Computed values

r2SCAN+U run on monoclinic BaPuV2O8 (space group C2/m) finished: average Bader charge of Ba = 1.70 e, average Bader charge of Pu = 2.60 e, average Bader charge of V = 2.28 e, average Bader charge of O = -1.11 e
r2SCAN meta-GGA run on monoclinic PdSiP (space group C2/m) finished: ħω_p = 1.92 eV, square root of the mean-square Fermi velocity = 5.41 ×10⁵ m/s, bulk resistivity × electron mean free path = 81.0 ×10⁻¹⁶ Ω m², lowest plasma frequency ωp = 1.37 eV, max. plasma freq. = 2.64 eV, ρ0λ along the best axis = 46.3 ×10⁻¹⁶ Ω m²
r2SCAN+U run on tetragonal Mg6ZnFeO8 (space group P4/mmm) finished: total magnetic moment per atom = 0.00 μB/atom
r2SCAN meta-GGA run on tetragonal BaCa4Au5 (space group P4/mmm) finished: total DOS at the Fermi energy calculated with SOC = 0.57 per eV per atom
r2SCAN+U run on orthorhombic NiFeO(PO4) (space group Pnma) finished: total magnetic moment per atom = 0.00 μB/atom
r2SCAN+rVV10 run on tetragonal La8Bi5Sb (space group I-4) finished: ρλ along the worst axis = 60.4 ×10⁻¹⁶ Ω m², transport spin polarization = 11 %
r2SCAN+rVV10 shifted to the HSE06 gap run on orthorhombic BaCaPb2Cl8 (space group Pmmm) finished: RI at 589 nm (along a) = 1.97, refractive index nb at 589 nm = 1.98, RI at 589 nm (along c) = 1.98
r2SCAN meta-GGA run on monoclinic Y6As3P2Te (space group C2/m) finished: Y 4d orbital occupancy per atom = 2.0, As 4s orbital occupancy per atom = 1.5, band center ε_4s − EF of occupied As states = -10.96 eV, As 4p orbital occupancy per atom = 4.0, band center ε_4p − EF of occupied As states = -2.84 eV, P 3p orbital occupancy per atom = 4.0
r2SCAN+rVV10 run on rhombohedral RbPrIn2Br6 (space group R3) finished: m* of holes parallel to the (001) plane = 2.1 m_e, hole effective mass along the c axis = 20 m_e
r2SCAN meta-GGA run on PrVO4 (space group P21/c) finished: Pr 5d orbital occupancy per atom = 1.1, praseodymium 5d band centre (filled states only, valence band top at zero) = -2.58 eV, V 3d orbital occupancy per atom = 2.9, vanadium 3d band centre (filled states only, valence band top at zero) = -2.99 eV, O 2p orbital occupancy per atom = 4.8, oxygen 2p band centre (filled states only, valence band top at zero) = -1.91 eV
r2SCAN meta-GGA run on monoclinic Pt3GaB (space group P2_1/m) finished: magnitude of CQ(B) = 0.731 MHz, highest nuclear quadrupole resonance frequency of boron = 0.376 MHz
r2SCAN meta-GGA run on tetragonal LaPtAl6 (space group P4/mmm) finished: Im ε_inter at ħω = 3 eV = 18, Im ε_inter at ħω = 5 eV = 7.3
r2SCAN meta-GGA run on La2CuZn4Al3 (space group P-4m2) finished: volume-normalised absorption cross-section of a small spherical particle in water over 400–700 nm = 16 μm²/μm³, volume-normalised absorption cross-section of a small spherical particle in water over 700–1350 nm = 6.2 μm²/μm³
r2SCAN meta-GGA run on rhombohedral Sc4NiRh2Pt (space group R-3m) finished: principal component of the electric field gradient at the nickel site = 0.43 ×10²¹ V/m², Ni quadrupolar asymmetry parameter ηQ = 0.00, magnitude of CQ(Ni) = 1.69 MHz, highest nuclear quadrupole resonance frequency of nickel = 0.846 MHz, principal component of the electric field gradient at the rhodium site = -0.45 ×10²¹ V/m², Rh quadrupolar asymmetry parameter ηQ = 0.00
r2SCAN meta-GGA run on BaZn2 (space group C2/m) finished: average volume per atom = 28.3 A^3/atom
r2SCAN+rVV10 run on triclinic C18H21N (space group P-1) finished: me* (23° from [110]) = 8.5 m_e, me* (23° from [1−10]) = 14 m_e, me* (16° from [101]) = 36 m_e